Calculated properties

AgCuAl2 (P4mm), (110) surface, 7.9 Å film by SCAN (remark: doubtful: it includes the strain energy of another functional's geometry) => surface energy 1.2 J/m²
ordered Hf0.5Ti0.5NbC2 (C2/m), (010) face, 7.9 Å film by DFT-PBEsol => surface energy 3.6 J/m²
Ta (Im-3m), (001) face, 6.6 Å film by EAM (force field) => surface energy 2.3 J/m²; vs experimental value: Ta (Im-3m): mean surface energy = 2.5 J/m² (solid at melting point)
TiIrSi2 (P21/m), (010) surface, 8.0 Å film by DFT-PBE (remark: doubtful: it includes the strain energy of another functional's geometry) => surface energy 1.3 J/m²
In3NP2 (P3m1), (11-20) face, 3.9 Å film by DFT-r2SCAN => surface energy 0.5 J/m²
RhGe (Pnma), (001) surface, 9.7 Å film by PET-OMat-S (machine-learned potential) => surface energy 1.4 J/m²
thortveitite (Sc2Si2O7), (110) face, 15.2 Å film by DFT-PBEsol => surface energy 1.0 J/m²
ordered Mg0.5Zn0.5O (Pmc21), (010) face, 22.4 Å film by DFT-PBEsol => surface energy 1.3 J/m²
RuCoGeSi (P21), (100) surface, 13.9 Å film by DFT-PBEsol => surface energy 2.2 J/m²
beta-Ga2O3, (100) face, 18.2 Å film by RPBE (remark: doubtful: it includes the strain energy of another functional's geometry) => surface energy 0.4 J/m²
ordered Sc0.5Al0.5N (R-3m), (11-20) face, 7.6 Å film by WC (remark: doubtful: it includes the strain energy of another functional's geometry) => surface energy 3.1 J/m²
PtNiGe2 (P21/m), (010) face, 3.6 Å film by DFT-PBE (remark: doubtful: it includes the strain energy of another functional's geometry) => surface energy 1.0 J/m²
Ti2C (R-3m), (11-20) surface, 4.6 Å film by DFT (LDA) => surface energy 3.4 J/m²
rock-salt PbS, (110) face, 6.3 Å film by DFT (LDA) (remark: doubtful: it includes the strain energy of another functional's geometry) => surface energy 0.7 J/m²
HfTa2C3 (P-3m1), (10-10) surface, 8.3 Å film by WC (remark: doubtful: it includes the strain energy of another functional's geometry) => surface energy 4.1 J/m²
wurtzite InP (P63mc), (10-10) face, 14.6 Å film by PET-OMAD-S (machine-learned potential) => surface energy 0.6 J/m²; vs experimental value: InP (F-43m): surface energy = 0.86 J/m² (single crystal, (110) face, indentation bend fracture)
ZnTe, (110) face, 10.9 Å film by bond-order (force field) => surface energy 0.7 J/m²; vs experimental value: surface energy = 0.56 J/m² ((110) face, fracture energy, fracture experiments)
stage-1 LiC6, (10-10) face, 7.5 Å film by DFT-PBEsol => surface energy 4.1 J/m²
LiGaSSe (Pmn21), (100) surface, 5.8 Å film by DFT-PBE (remark: doubtful: it includes the strain energy of another functional's geometry) => surface energy 0.3 J/m²
Heusler TiFe2Sn (Fm-3m), (110) face, 6.3 Å film by WC (remark: doubtful: it includes the strain energy of another functional's geometry) => surface energy 2.3 J/m²
TlI (Fm-3m), (001) surface, 3.6 Å film by revPBE => surface energy 0.1 J/m²
ScAu2 (I4/mmm), (100) face, 8.8 Å film by DFT-r2SCAN (remark: doubtful: it includes the strain energy of another functional's geometry) => surface energy 1.7 J/m²
ordered W0.5Mo0.5InAs (C2/m), (100) face, 9.3 Å film by DFT-PBEsol => surface energy 0.5 J/m²
ordered Ga0.5Al0.5N (P3m1), (11-20) face, 6.3 Å film by PET-OMat-S+D3(BJ) (machine-learned potential) => surface energy 2.4 J/m²